Simulation summary

Co substituting for Al at the Σ5 (210)[001] symmetric tilt grain boundary in CsCl-type NiAl, substituting for Al 2.1 Å from the boundary plane, one solute atom per 0.73 nm²
functional: r²SCAN
remark: not checked against measurements
segregation energy from a substitutional site in bulk NiAl (negative if bound): -0.03 eV